DFT (r2SCAN) run on YCu9Sn2 (space group P4/mbm) finished: nearest neighbours (Cu–Cu) = 2.39 Å, nearest neighbours (Cu–Sn) = 2.65 Å, nearest neighbours (Y–Cu) = 3.06 Å